ordered Ta2Nb2Hf0.5Ti0.5C5 in P2/m by TPSS → density of states N(E) averaged over approximately E_F ± 0.4 eV 0.305 states/eV per atom
BGe3V5 in P63/mcm, Cr substituting for vanadium (8-fold site), 1 in 20 by HSE12s → density of states N(E) averaged over approximately E_F ± 0.4 eV 0.514 states/eV per atom
TaMnIr2 in P4/mmm, Au substituting for Ir, 1 in 16 by GGA-PBEsol → density of states N(E) averaged over approximately E_F ± 0.4 eV 0.715 states/eV per atom, spin polarisation in the vicinity of the Fermi level -25.11 %, M_tot per cell 13.85 μ_B, largest local spin magnetic moment μ_spin 2.263 μ_B
WP2 in Cmc21, C substituting for P (5-fold site), 12.5% C by r²SCAN → density of states N(E) averaged over approximately E_F ± 0.4 eV 0.232 states/eV per atom